Simulation summary

According to DFT-PBEsol, Ta2NbC3 in I4/mmm has a formation energy per atom of -0.67 eV atom⁻¹. At the r²SCAN+rVV10 level, graphite (C) in #194 ((0001) plane strained biaxially by +0.5%) shows a strain energy per atom of 1.514 meV/atom and a ⟨σ$_∥$⟩ (tension positive) of 6.323 GPa.